{"compound": "Sr2Pt6SiP", "space_group": "R-3m", "method": "DFT-r2SCAN", "field gradient Vzz (P) [×10²¹ V/m²]": 0.86, "field gradient's asymmetry (P)": 0.00}
{"compound": "MgV6Ge6", "space_group": "P6/mmm", "method": "DFT-r2SCAN", "field gradient Vzz (Mg) [×10²¹ V/m²]": -1.27, "field gradient's asymmetry (Mg)": 0.00, "quadrupole coupling size (Mg) [MHz]": 6.12, "highest NQR line (Mg) [MHz]": 1.84, "field gradient Vzz (V) [×10²¹ V/m²]": -6.49, "field gradient's asymmetry (V)": 0.95}
{"compound": "Sc3RhIn3Si2", "space_group": "P-62m", "method": "DFT-r2SCAN", "field gradient Vzz (In) [×10²¹ V/m²]": -12.3, "field gradient's asymmetry (In)": 0.43, "quadrupole coupling size (In) [MHz]": 230, "highest NQR line (In) [MHz]": 37.8, "field gradient Vzz (Si) [×10²¹ V/m²]": -2.54, "field gradient's asymmetry (Si)": 0.00}
{"compound": "Mn2CoSi", "space_group": "I4/mmm", "method": "DFT-r2SCAN", "field gradient Vzz (Co) [×10²¹ V/m²]": 2.29, "field gradient's asymmetry (Co)": 0.00, "quadrupole coupling size (Co) [MHz]": 23.3, "highest NQR line (Co) [MHz]": 4.99, "field gradient Vzz (Si) [×10²¹ V/m²]": 0.44, "field gradient's asymmetry (Si)": 0.00}
{"compound": "ScFeRh2Sb2", "space_group": "Pmn2_1", "method": "DFT-r2SCAN", "field gradient Vzz (Sc) [×10²¹ V/m²]": 0.90, "field gradient's asymmetry (Sc)": 0.07, "quadrupole coupling size (Sc) [MHz]": 4.81, "highest NQR line (Sc) [MHz]": 1.03, "field gradient Vzz (Fe) [×10²¹ V/m²]": -0.95, "field gradient's asymmetry (Fe)": 0.16}
{"compound": "Ba2Pd4CuGe3", "space_group": "P-4m2", "method": "DFT-r2SCAN", "field gradient Vzz (Ba) [×10²¹ V/m²]": 3.00, "field gradient's asymmetry (Ba)": 0.20, "quadrupole coupling size (Ba) [MHz]": 17.1, "highest NQR line (Ba) [MHz]": 8.61, "field gradient Vzz (Cu) [×10²¹ V/m²]": 2.37, "field gradient's asymmetry (Cu)": 0.00}
{"compound": "PtRhSe4", "space_group": "P2/m", "method": "r2SCAN+rVV10", "field gradient Vzz (Rh) [×10²¹ V/m²]": 3.60, "field gradient's asymmetry (Rh)": 0.27}
{"compound": "Zr4NiCu", "space_group": "Cmmm", "method": "DFT-r2SCAN", "field gradient Vzz (Ni) [×10²¹ V/m²]": -0.58, "field gradient's asymmetry (Ni)": 0.08, "quadrupole coupling size (Ni) [MHz]": 2.27, "highest NQR line (Ni) [MHz]": 1.14, "field gradient Vzz (Cu) [×10²¹ V/m²]": -3.65, "field gradient's asymmetry (Cu)": 0.11}
{"compound": "RbFeIrAs2", "space_group": "I-4m2", "method": "DFT-r2SCAN", "field gradient Vzz (As) [×10²¹ V/m²]": 5.99, "field gradient's asymmetry (As)": 0.55, "quadrupole coupling size (As) [MHz]": 45.0, "highest NQR line (As) [MHz]": 23.6}
{"compound": "AgTaF6", "space_group": "P4_2/mcm", "method": "DFT-r2SCAN", "field gradient Vzz (Ag) [×10²¹ V/m²]": 1.60, "field gradient's asymmetry (Ag)": 0.00, "field gradient Vzz (Ta) [×10²¹ V/m²]": 4.00, "field gradient's asymmetry (Ta)": 0.29, "quadrupole coupling size (Ta) [MHz]": 306, "highest NQR line (Ta) [MHz]": 65.1}
{"compound": "Mn2Ni5Al", "space_group": "Fmmm", "method": "DFT-r2SCAN", "field gradient Vzz (Mn) [×10²¹ V/m²]": 1.78, "field gradient's asymmetry (Mn)": 0.75, "quadrupole coupling size (Mn) [MHz]": 14.2, "highest NQR line (Mn) [MHz]": 3.91, "field gradient Vzz (Al) [×10²¹ V/m²]": -0.27, "field gradient's asymmetry (Al)": 0.05}
{"compound": "Ba2Pd6ZnSn", "space_group": "C2/m", "method": "DFT-r2SCAN", "field gradient Vzz (Ba) [×10²¹ V/m²]": 1.56, "field gradient's asymmetry (Ba)": 0.08, "quadrupole coupling size (Ba) [MHz]": 8.90, "highest NQR line (Ba) [MHz]": 4.45, "field gradient Vzz (Zn) [×10²¹ V/m²]": -9.80, "field gradient's asymmetry (Zn)": 0.18}
{"compound": "CsYBeSe3", "space_group": "Cmcm", "method": "r2SCAN+rVV10", "field gradient Vzz (Cs) [×10²¹ V/m²]": -6.41, "field gradient's asymmetry (Cs)": 0.90, "quadrupole coupling size (Cs) [MHz]": 0.531, "highest NQR line (Cs) [MHz]": 0.104, "field gradient Vzz (Y) [×10²¹ V/m²]": 3.28, "field gradient's asymmetry (Y)": 0.34}
{"compound": "Cu2Al3", "space_group": "R-3m", "method": "DFT-r2SCAN", "field gradient Vzz (Cu) [×10²¹ V/m²]": -0.93, "field gradient's asymmetry (Cu)": 0.00, "quadrupole coupling size (Cu) [MHz]": 4.94, "highest NQR line (Cu) [MHz]": 2.47}
{"compound": "C5H7CdCl2NO2", "space_group": "P2_12_12_1", "method": "r2SCAN+rVV10", "field gradient Vzz (N) [×10²¹ V/m²]": 5.07, "field gradient's asymmetry (N)": 0.35, "quadrupole coupling size (N) [MHz]": 2.51, "highest NQR line (N) [MHz]": 2.10, "field gradient Vzz (Cd) [×10²¹ V/m²]": 1.74, "field gradient's asymmetry (Cd)": 0.39}
{"compound": "ZnCoI4", "space_group": "I4_1/a", "method": "r2SCAN+U+rVV10", "field gradient Vzz (Zn) [×10²¹ V/m²]": -0.098, "field gradient's asymmetry (Zn)": 0.04, "quadrupole coupling size (Zn) [MHz]": 0.290, "highest NQR line (Zn) [MHz]": 0.087, "field gradient Vzz (Co) [×10²¹ V/m²]": -0.31, "field gradient's asymmetry (Co)": 0.03}